Calculations on Sc<sub>2</sub>Te<sub>3</sub> (Fddd, orthorhombic) with mBEEF (remark: doubtful: it includes the strain energy of another functional's geometry) yield an enthalpy of formation of -1.37 eV per atom. Calculations on TiS2 (P63mc) with r²SCAN+D3(BJ) yield an enthalpy of formation of -1.58 eV per atom. Experimentally, TiS2 (P-3m1) has a formation enthalpy of -407.1 kJ/mol (298 K). With HSE06 hybrid DFT, we obtain for ordered Ba<sub>0.75</sub>Ca<sub>0.25</sub>MgPH (I4mm, tetragonal) an enthalpy of formation of -0.88 eV per atom. Calculations on Ca<sub>3</sub>RhCu (Pmmn, orthorhombic) with r²SCAN+SOC yield an enthalpy of formation of -0.22 eV per atom.